crystal  space group  functional  result
IrNdSi3  I4mm, tetragonal  r2SCAN  zz component of the Ir electric-field-gradient tensor in its principal axis system -10.1 ×10²¹ V/m²; ηQ(Ir) 0.00; Ir NQCC (absolute value) 199 MHz; highest pure quadrupole resonance frequency of iridium 99.7 MHz
Sc3Pt2Ga4  C2/m  r2SCAN  zz component of the Pt electric-field-gradient tensor in its principal axis system 16.0 ×10²¹ V/m²; ηQ(Pt) 0.35